Computed values

At the r2SCAN+rVV10 with HSE06 band edges level, a Se-on-Zn antisite defect in ordered Mg$_{0.5}$Zn$_{0.5}$Se (R3m, No. 160) shows a transition level above valence band (+2/+1) of 0.28 eV, a transition level below conduction band (+2/+1) of 2.49 eV, a transition level above valence band (+1/0) of 0.81 eV, a transition level below conduction band (+1/0) of 1.96 eV, a transition level above valence band (0/-1) of 1.90 eV and a transition level below conduction band (0/-1) of 0.86 eV.
At the r2SCAN with HSE06 band edges level, Li on Zn's site in CdZn3Se4 (P-43m) (remark: further charges may be stable) shows a transition level above valence band (0/-1) of 0.15 eV and a transition level below conduction band (0/-1) of 1.95 eV.
At the hybrid DFT (HSE06) level, N on the S site in GaS (P$\bar{6}$m2, No. 187) (site 2i at 2/3 1/3 0.15) shows a transition level above valence band (0/-1) of 0.59 eV and a transition level below conduction band (0/-1) of 1.81 eV.
At the DD-RSH-CAM level, Cu on Zn's site in Rb2ZnH4 (Pnma) shows a transition level above valence band (+1/0) of 3.05 eV, a transition level below conduction band (+1/0) of 3.83 eV, a transition level above valence band (0/-1) of 4.32 eV and a transition level below conduction band (0/-1) of 2.55 eV.
At the PBE0 level, Ga on Zn's site next to interstitial H in wurtzite ZnO (P63mc) (remark: at or just beyond a band edge in HSE06) shows a transition level above valence band (+2/0) of 3.00 eV and a transition level below conduction band (+2/0) of 0.21 eV.
At the DD-RSH-CAM level, F on O's site in Y(SeO3)F (P21/m) (site 2e at 0.08 0.25 0.48) shows a transition level above valence band (+1/0) of 3.53 eV, a transition level below conduction band (+1/0) of 4.14 eV, a transition level above valence band (0/-1) of 4.73 eV and a transition level below conduction band (0/-1) of 2.94 eV.
According to hybrid DFT (HSE06), Gd on the Ag site in BaAgScSe$_{3}$ (P2$_{1}$/m, No. 11) (remark: further charges may be stable; 4f levels left out) has a transition level above valence band (+2/+1) of 1.30 eV, a transition level below conduction band (+2/+1) of 0.11 eV, a transition level above valence band (+1/0) of 1.39 eV and a transition level below conduction band (+1/0) of 0.03 eV.
According to r2SCAN with HSE06 band edges, F on the O site in Ba$_{2}$LaTaO$_{6}$ (C2/m, No. 12) (site 4i at 0.27 0 0.2) (remark: further charges may be stable) has a transition level above valence band (+1/0) of 4.84 eV and a transition level below conduction band (+1/0) of 0.25 eV.
According to r2SCAN with HSE06 band edges, Al on the Si site in akimotoite (MgSiO$_{3}$) (R$\bar{3}$, No. 148) (remark: further charges may be stable) has a transition level above valence band (0/-1) of 1.84 eV and a transition level below conduction band (0/-1) of 6.30 eV.
At the hybrid DFT (HSE06) level, N on the Se site in BaYCuSe$_{3}$ (Cmcm, No. 63) (site 4c at 0 0.93 0.25) (remark: further charges may be stable) shows a transition level above valence band (0/-1) of 0.32 eV and a transition level below conduction band (0/-1) of 1.46 eV.
At the r2SCAN+rVV10 with HSE06 band edges level, O on the P site in ordered In$_{0.875}$Ga$_{0.125}$P (F$\bar{4}$3m, No. 216) (site 16e at 0.88 0.88 0.88) shows a transition level above valence band (+1/0) of 1.13 eV and a transition level below conduction band (+1/0) of 0.28 eV.
At the r2SCAN with HSE06 band edges level, N on the O site in BaTe$_{4}$O$_{9}$ (C2/c, No. 15) (site 8f at 0.01 0.5 0.06) (remark: further charges may be stable) shows a transition level above valence band (+3/-1) of 1.15 eV and a transition level below conduction band (+3/-1) of 3.15 eV.
According to r2SCAN+rVV10 with HSE06 band edges, an Ag-site vacancy in Ag$_{3}$TaS$_{4}$ (P$\bar{4}$3m, No. 215) has a transition level above valence band (0/-1) of 0.30 eV and a transition level below conduction band (0/-1) of 2.48 eV.
At the hybrid DFT (HSE06) level, the Te self-interstitial in gamma-TeO$_{2}$ shows a transition level above valence band (+4/+2) of 1.66 eV, a transition level below conduction band (+4/+2) of 2.59 eV, a transition level above valence band (+2/0) of 2.48 eV, a transition level below conduction band (+2/0) of 1.77 eV, a transition level above valence band (0/-2) of 3.15 eV and a transition level below conduction band (0/-2) of 1.09 eV.
At the PBE0 level, the O self-interstitial neighboring the O self-interstitial in α-quartz SiO$_{2}$ shows a transition level above valence band (+1/0) of 1.19 eV, a transition level above valence band (0/-1) of 4.64 eV and a transition level above valence band (-1/-2) of 5.63 eV.
According to r2SCAN with HSE06 band edges, La on the Sr site in SrBe$_{2}$N$_{2}$ (I4/mcm, No. 140) has a transition level above valence band (+1/0) of 3.02 eV and a transition level below conduction band (+1/0) of 0.04 eV.
At the r2SCAN with HSE06 band edges level, a N-site vacancy in Ca$_{3}$BN$_{3}$ (P4/mmm, No. 123) (site 1c at 0.5 0.5 0) (remark: further charges may be stable) shows a transition level above valence band (+2/+1) of 0.88 eV, a transition level below conduction band (+2/+1) of 0.45 eV, a transition level above valence band (+1/0) of 1.30 eV and a transition level below conduction band (+1/0) of 0.02 eV.
At the r2SCAN with HSE06 band edges level, an As-site vacancy in Ti$_{2}$RhIrAs$_{2}$ (Pm, No. 6) (site 1b at 0.12 0.5 0.88) (remark: further charges may be stable) shows a transition level above valence band (+1/0) of 0.63 eV, a transition level below conduction band (+1/0) of 1.10 eV, a transition level above valence band (0/-1) of 0.88 eV, a transition level below conduction band (0/-1) of 0.84 eV, a transition level above valence band (-1/-2) of 0.99 eV and a transition level below conduction band (-1/-2) of 0.73 eV.
At the r2SCAN+rVV10 with HSE06 band edges level, a S-site vacancy in ordered GeSe$_{0.875}$S$_{0.125}$ (P$\bar{1}$, No. 2) (remark: further charges may be stable) shows a transition level above valence band (+2/0) of 0.42 eV, a transition level below conduction band (+2/0) of 0.99 eV, a transition level above valence band (0/-1) of 0.81 eV, a transition level below conduction band (0/-1) of 0.60 eV, a transition level above valence band (-1/-2) of 0.98 eV and a transition level below conduction band (-1/-2) of 0.43 eV.
According to r2SCAN with HSE06 band edges, Sn on the Sb site in arsenopyrite-type RhSb$_{2}$ (site 4e at 0.16 0.14 0.83) has a transition level above valence band (0/-1) of 0.00 eV and a transition level below conduction band (0/-1) of 0.11 eV.
At the DFT (r2SCAN) level, In on the Ga site neighboring Li on the Ga site in β-Ga$_{2}$O$_{3}$ (remark: the host may rearrange around In_Ga–Li_Ga(+1)) shows a transition level above valence band (+1/0) of 0.20 eV.
According to hybrid DFT (HSE06), Y on Cd's site in CdInSbTe (R3m) has a transition level above valence band (+1/0) of 0.81 eV and a transition level below conduction band (+1/0) of 0.00 eV.
At the hybrid DFT (HSE06) level, a Sc-on-W antisite defect in orthorhombic Sc$_{2}$W$_{3}$O$_{12}$ (site 8d at 0.14 0.4 0.38) shows a transition level above valence band (+3/+2) of 0.56 eV, a transition level below conduction band (+3/+2) of 5.19 eV, a transition level above valence band (+2/+1) of 2.09 eV, a transition level below conduction band (+2/+1) of 3.66 eV, a transition level above valence band (+1/0) of 2.42 eV and a transition level below conduction band (+1/0) of 3.32 eV.
At the r2SCAN+rVV10 with HSE06 band edges level, the Sb self-interstitial in 2H-GaSb shows a transition level above valence band (+1/0) of 0.23 eV, a transition level below conduction band (+1/0) of 0.51 eV, a transition level above valence band (0/-1) of 0.60 eV and a transition level below conduction band (0/-1) of 0.14 eV.